Calculated properties

Within PBE, orthorhombic Al1 B3 P2 Sb2 in Amm2 is found to have a ΔE_f of 0.18 eV per atom.

hexagonal N2 Nb1 Ta1 in P-6m2 was studied in PBE, where its ΔE_f equals -1.16 eV per atom.

Within r2SCAN, W3MoGeSi7 in Amm2 is found to have a ΔE_f of -0.28 eV per atom.

LiErV in P63mc was studied in PBE, where its ΔE_f equals 0.36 eV per atom.

A sheet of NbWS4 was studied in PBEsol, where its ΔE_f equals -1.01 eV per atom.

LaRh5 in P6/mmm was studied in PBEsol, where its ΔE_f equals -0.26 eV per atom.

Within PET-OMat-S+D3(BJ) (machine-learned potential), trigonal Lu2 S2 Se1 in P-3m1 is found to have a ΔE_f of -1.62 eV per atom.

TaNb2N3 in Cmmm was studied in PBE (remark: doubtful: it includes the strain energy of another functional's geometry), where its ΔE_f equals -0.94 eV per atom.

Within PW91, cubic O4 Si1 Sn1 in F-43m is found to have a ΔE_f of -1.98 eV per atom.

Rh2O3(II)-type In2O3 was studied in SevenNet-l3i5 (machine-learned potential), where its ΔE_f equals -1.54 eV per atom. Measurements on In2O3 (Ia-3) find a formation enthalpy of -925.27 kJ/mol (298 K).

Within SevenNet-0 (machine-learned potential), rhombohedral Ce1 O6 Pb1 Sc2 in R32 is found to have a ΔE_f of -2.96 eV per atom.

tetragonal Hf1 O6 Pb2 Zr1 in P4/mmm was studied in revPBE, where its ΔE_f equals -2.42 eV per atom.

cubic Na3 Sb1 Te4 in Pm-3m was studied in revPBE (remark: doubtful: it includes the strain energy of another functional's geometry), where its ΔE_f equals -0.17 eV per atom.

monoclinic As4 Mg4 Rb1 Y1 in P2/m was studied in LAK (remark: doubtful: it includes the strain energy of another functional's geometry), where its ΔE_f equals -0.84 eV per atom.

cubic O7 Te1 Zn4 in F-43m was studied in PBEsol+D3 (remark: doubtful: it includes the strain energy of another functional's geometry), where its ΔE_f equals -1.28 eV per atom.

B3 AlP was studied in PBE+D3(BJ), where its ΔE_f equals -0.63 eV per atom. Experiment gives AlP (F-43m) a formation enthalpy of -39.8 kcal/mol, or -0.863 eV/atom (298 K).